Computed values

| Compound | Method | Remark | Result |
|---|---|---|---|
| ScGe on GaN(000-1) | r2SCAN with HSE06 band edges | this method failed its lab check | E_c − E_F at the interface 0.90 eV; E_F − E_v at the interface 2.25 eV |
| ErAu on Si(110) | r2SCAN | - | specific interface energy γ_i 0.40 J m-2 |
| hexagonal AlN(11-20)/tetragonal Ba4As2O(001) heterointerface | r2SCAN+rVV10 with HSE06 band edges | - | valence band offset of the film with respect to the substrate -2.67 eV; conduction band offset of the film with respect to the substrate 1.84 eV |
| FeMo/amorphous Al2O3 interface | r2SCAN with HSE06 band edges | a learned potential made the glass; doubtful | E_F − E_v at the interface 4.193 eV |